amorphous InGaZnO4 with a low mass density of 4.75 g cm⁻³, O atom (bonded to 2 In and 1 Ga; 3.07 Å from the defect) at an O vacancy (charge +2; the missing O was bonded to 3 In and 1 Ga; nearest metals In at 2.4 Å, In at 2.6 Å, Ga at 2.7 Å, In at 3.0 Å and Zn at 3.6 Å); LAK on r²SCAN geometries (remark: such values missed their lab check; a learned potential made the glass; the structure isn't a minimum in HSE06; includes a lasting rearrangement of the glass); C_Q(¹⁷O) 2.68 MHz